{"formula": "ordered Zr₀.₅Ti₀.₅GeO₄", "sg": "No. 82", "case": "-1.2% biaxial strain in the (001) plane", "xc": "mBJ", "remark": "doubtful", "effective mass of electrons [m0]": 6.63}
{"formula": "NaLaIn₂I₆", "sg": "No. 146", "case": "-1.5% uniaxial strain along [0001]", "xc": "DFT-PBEsol", "remark": "doubtful: two programs disagree under PBEsol", "effective mass of electrons [m0]": 3.66}
{"formula": "Pb₂AlNbO₆", "sg": "No. 225", "case": "+1.2% uniaxial strain along [110]", "xc": "DFT-r2SCAN", "remark": "doubtful", "effective mass of electrons [m0]": 0.65}
{"formula": "NaLiZnTe2", "sg": "P3m1", "xc": "DFT-PBEsol", "effective mass of electrons [m0]": 0.11}
{"formula": "1T-platinum disulphide", "xc": "GLLB-SC", "effective mass of electrons [m0]": 0.32}
{"formula": "silver hydrogen difluoride (AgHF₂)", "sg": "No. 194", "xc": "mBJ", "effective mass of electrons [m0]": 0.75}
{"formula": "ordered TiSi₀.₅Ge₀.₅O₄", "sg": "No. 119", "case": "on the lattice of Zr2SiGeO8", "xc": "PBEsol+U", "effective mass of electrons [m0]": 3.56}
{"formula": "Be8CoIrAl2", "sg": "P-4m2", "case": "at 1.5 GPa", "xc": "DFT-PBEsol", "remark": "doubtful", "effective mass of electrons [m0]": 0.38}
{"formula": "C₂₂I₁₄", "sg": "No. 12", "xc": "r2SCAN+D3(BJ)", "effective mass of electrons [m0]": 0.62}
{"formula": "ordered Mg₀.₂Hg₀.₄Zn₀.₄Te", "sg": "No. 21", "xc": "DFT-PBEsol", "remark": "doubtful: it relaxed to a cell whose proportions differ from the given one's by over 8%", "effective mass of electrons [m0]": 0.04}
{"formula": "Ge₅Si₂", "sg": "No. 160", "xc": "LAK", "effective mass of electrons [m0]": 0.27}
{"formula": "potassium metatantalate (KTaO₃)", "sg": "No. 65", "xc": "GLLB-SC", "effective mass of electrons [m0]": 0.61, "measured": "KTaO3 (phase not stated): electron mass = 0.8 m_e (n-type, slightly oxygen-deficient, from transport, transport measurements)"}